Simulation summary

compound, symmetry, case, method, remark, energy relative to the I212121 order [meV/atom]
ordered Sn0.125Si0.375Ge0.5, P-4m2, -, optB88-vdW, doubtful: it includes the strain energy of another functional's geometry, 6.748
Cd2SSe, P-4m2, P-4m2 order with 67% unlike pairs, PET-OMAD-S (machine-learned potential), -, 1.559